DFT results

compound, case, functional, remark, result
amorphous HfO2 with 6.7 OH per nm², "reaction [C6H4N3]* + Hf(NMe2)4 → NMe2* + [C6H4N3]Hf(NMe2)3* (Hf(NMe2)4 = tetrakis(dimethylamido)hafnium) at a full inhibitor layer of benzotriazole (bound by benzotriazole + OH* → C6H4N3* + H2O; 4.2 per nm²), 1.19 nm² cell, gas at 10 Pa", transition-state theory on ωB97M-V//r2SCAN+rVV10, "not checked against measurements; from a constrained structure, not a true saddle; one patch of a glass that a learned potential made; with estimated vibrations", log10 of the rate constant from the adsorbed state in s⁻¹ at 250 °C -16.8
bare TiN(100), "reaction Ru(chd)(CO)3 → Ru(chd)(CO)2* + CO* (Ru(chd)(CO)3 = tricarbonyl(1,3-cyclohexadiene)ruthenium) at a full inhibitor layer of 3-hexyne (bound by hexyne → C6H9* + ½ H2; 2.8 per nm²), 1.78 nm² cell, gas at 10 Pa", transition-state theory on r2SCAN+rVV10, "not checked against measurements; from a constrained structure, not a true saddle; the product can fall back, so it assumes a further step that takes 1 s; with estimated vibrations", "log10 of the site-normalized net reaction rate in s⁻¹ at 150 °C, with competing channels neglected -21.7; log10 of the site-normalized net reaction rate in s⁻¹ at 250 °C, with competing channels neglected -20.5; log10 of the site-normalized net reaction rate in s⁻¹ at 350 °C, with competing channels neglected -19.7"
bare W(110), "reaction [C6H5O3P]H* + MoCl5 → [C6H5O3P]MoCl4* + HCl at a full inhibitor layer of phenylphosphonic acid (bound by PhPO3H2 → PC6H6O3* + ½ H2; 2.0 per nm²), 1.48 nm² cell", optB88-vdW//r2SCAN+rVV10, "not checked against measurements; the adsorbed precursor is ionized, so this holds only at about one per cell", activation barrier from the adsorbed state 0.65 eV
alpha-cristobalite SiO2(101) with 4.9 surface hydroxyls per nm² present as single silanols, "(1-ethyl-1,4-cyclohexadiene)(ethylbenzene)ruthenium adsorbed, A = 1.63 nm² per cell", rev-vdW-DF2//r2SCAN+rVV10, not checked against measurements, molecular adsorption energy (negative if bound) -0.84 eV
a-Al2O3 (7.2 OH/nm²), "reaction C6H12BO3* + H* → C6H13BO3 at a full inhibitor layer of pinacolborane (bound by HBpin + H* → BC6H12O2* + H2; 2.7 per nm²), A = 1.11 nm² per cell", transition-state theory on optB88-vdW//r2SCAN+rVV10, r2SCAN+rVV10 missed its lab check on layers' densities and losses; one patch of a glass that a learned potential made; the slab has a lower form, forward Arrhenius activation energy at 250 °C 0.55 eV; log10(kf/s⁻¹) at 250 °C 7.8; base-10 logarithm of the reverse rate coefficient in s⁻¹ at 250 °C 12.0; activation energy from the local Arrhenius slope for gaseous product desorption at 250 °C 1.00 eV; log10 k_des (k_des in s⁻¹) for the gaseous product at 250 °C 8.5
"amorphous Si3N4, surface groups: 4.3 NH2/nm² + 4.3 NH/nm²", "reaction N-H* + Hf(NMe2)4 → N-Hf(NMe2)3* + HNMe2 (Hf(NMe2)4 = tetrakis(dimethylamido)hafnium) at a full inhibitor layer of pinacolborane (bound by HBpin + H* → BC6H12O2* + H2; 1.7 per nm²), A = 1.16 nm² per cell", r2SCAN+rVV10, not checked against measurements; its edge-sharing tetrahedra may be unusually reactive; one patch of a glass that a learned potential made; the slab has a lower form, "apparent barrier (transition state vs. separated reactants) 0.44 eV; activation barrier from the adsorbed state 1.30 eV; transition-state energy difference between the inhibited and uninhibited surfaces (inhibited − uninhibited, each at its best site) 1.35 eV; reaction energy before product desorption, relative to the separated reactants 0.38 eV; reaction energy between isolated reactants and isolated products 0.94 eV"
clean (111) surface of copper, "reaction [C6H5N]H* + HfCp(OMe)3 → [C6H5N]Hf(C5H5)(OMe)2* + MeOH (HfCp(OMe)3 = (cyclopentadienyl)trimethoxohafnium) at a full inhibitor layer of aniline (bound by aniline → C6H6N* + ½ H2; 5.4 per nm²), less one molecule per cell,, 1.48 nm² periodic slab, gas held at 10 Pa", transition-state theory on optB88-vdW//r2SCAN+rVV10, not checked against measurements; with estimated vibrations, "log10 of the site-normalized net reaction rate in s⁻¹ at 150 °C, with competing channels neglected -30.1; log10 of the site-normalized net reaction rate in s⁻¹ at 250 °C, with competing channels neglected -24.5; log10 of the site-normalized net reaction rate in s⁻¹ at 350 °C, with competing channels neglected -21.0"
clean (0001) surface of ruthenium, "reaction HfCp2Me2 → C12H15Hf* + H* (by C-H scission; HfCp2Me2 = bis(cyclopentadienyl)dimethylhafnium) at a full inhibitor layer of 3-hexyne (bound by hexyne → C6H9* + ½ H2; 3.2 per nm²), 1.57 nm² periodic slab, gas held at 10 Pa", transition-state theory on optB88-vdW//r2SCAN+rVV10, "not checked against measurements; the inhibitors move aside, over an unknown barrier; with estimated vibrations", "Arrhenius activation energy at 250 °C, relative to the adsorbed state 2.64 eV; log10 of the rate constant from the adsorbed state in s⁻¹ at 250 °C -14.9; base-10 logarithm of the reverse rate coefficient in s⁻¹ at 250 °C 3.8; lg of the reactive collision probability at the surface at 250 °C -25.9"
"bare cubic TaN(100), distorted", "reaction MoCl5 → MoCl4* + Cl* at a full inhibitor layer of 3-hexyne (bound by hexyne → C6H9* + ½ H2; 3.2 per nm²), 1.54 nm² cell", rev-vdW-DF2//r2SCAN+rVV10, "not checked against measurements; from a constrained structure, not a true saddle; its electronic state is in doubt; the adsorbed precursor is ionized, so this holds only at about one per cell; the ideal slab's distortion is peculiar to this cell; the inhibitors move aside, over an unknown barrier; the top may be a constrained point on the way into the layer", activation barrier from the adsorbed state 2.10 eV
amorphous WO3 with 4.1 × 10¹⁴ OH/cm² (model of W native oxide), "reaction Mo(NMe2)4 → Mo(NMe2)3* + NMe2* (Mo(NMe2)4 = tetrakis(dimethylamido)molybdenum), 1.46 nm² periodic slab, gas held at 10 Pa", transition-state theory on optB88-vdW//r2SCAN+rVV10, "r2SCAN+rVV10 missed its lab check on sticking probabilities; from a constrained structure, not a true saddle; its electronic state is in doubt; one patch of a glass that a learned potential made; with estimated vibrations", log10 of the rate constant from the adsorbed state in s⁻¹ at 250 °C 10.2
"amorphous TiO2 with 4.1 OH per nm², carrying the product of O-H* + Ru(acac)3 → O-Ru(acac)2* + Hacac", "H2 adsorbed, 1.46 nm² cell", r2SCAN+rVV10, not checked against measurements; one patch of a glass that a learned potential made; the precursor's own reaction is doubtful, molecular adsorption energy (negative if bound) -0.14 eV